Calculated properties

Hf3Nb5C7N [#38]
functional: PET-MAD-S 1.6 (machine-learned potential)
V/N: 12 Å^3/atom

NbSiC2 [#156], neutral V_{Nb} (site 2 of 2), 32-atom supercell, referenced to the pure elements
functional: SCAN
remark: doubtful: it includes the strain energy of another functional's geometry
E_form: 3.8 eV

Mg2SiGeO6 [#146]
functional: DFT (r2SCAN)
calculated maximum bandgap in the neighbourhood of the Fermi energy: 5.589 eV
calculated gap between the highest occupied and lowest unoccupied levels: 5.589 eV

ZrTiO4 [#12], (100) surface plane, t_film = 10.3 Å
functional: DFT (PBEsol)
remark: doubtful: it includes the strain energy of another functional's geometry
surface energy per unit area: 1.2 J/m²

Hg2ZnTeS2 [#44]
functional: DFT (PBE)
transverse wave speed cT in a polycrystalline solid: 1.650 km s⁻¹
Debye temperature from elastic wave velocities: 182.5 K

Pb5Se2Te3 [#12], (010) surface plane, t_film = 6.3 Å
functional: DFT (PBEsol)
E_vac − E_CBM: 3.4 eV

Si4GeSn3 [#160], neutral Sn_{Si} (site 4 of 4), 32-atom supercell
functional: DFT (PBEsol)
D(E) averaged from about 0.4 eV below to about 0.4 eV above EF: 0.071 states/eV per atom

Pb2TiSnO6 [#107], neutral Sn_{i}, 30-atom supercell, referenced to the pure elements
functional: DFT (PBEsol)
E_form: 7.1 eV

In2GaAlSb4 [#121]
functional: PET-MAD-S 1.6 (machine-learned potential)
C44: 30.73 GPa
Poisson's ratio from the Hill-averaged bulk and shear moduli: 0.280
Vickers hardness (empirical model): 3.501 GPa
isotropic aggregate VP: 3.795 km s⁻¹
transverse wave speed cT in a polycrystalline solid: 2.097 km s⁻¹
Debye temperature from elastic wave velocities: 219.1 K

TaMoSe3Te [#156], Bi_{Te}, site fraction 1/4
functional: PBE+D3(BJ)
cell parameter a: 3.349 Å
length of lattice vector c: 13.21 Å
average nearest-neighbor distance at the 3-coordinate dopant site: 3.041 Å
per-atom volume change ΔV/V0: -0.717 %

SnGeO4 [#14], (010) surface plane, t_film = 9.4 Å
functional: PBE+D3(BJ)
ionization potential (IP): 8.0 eV

wurtzite AlAs, neutral V_{Al}, 48-atom simulation cell, As-rich chemical potentials
functional: PET-OMat-S (machine-learned potential)
E_form: 3.0 eV

Tl3Br2I [#187], (11-20) surface plane, t_film = 4.5 Å
functional: DFT (r2SCAN)
remark: doubtful: it includes the strain energy of another functional's geometry
surface energy per unit area: 0.1 J/m²

SnGe2N4 [P21/m]
functional: MACE-MPA-0+D3(BJ) (machine-learned potential)
remark: without LO-TO splitting
ω_max(Γ): 798 cm^-1

PdNiGeSi [#31], (010) surface plane, t_film = 10.9 Å
functional: DFT (PBEsol)
WF: 4.7 eV

Ba4BiAs [#63]
functional: r2SCAN+D3(BJ)
calculated energy gap: 0.0 eV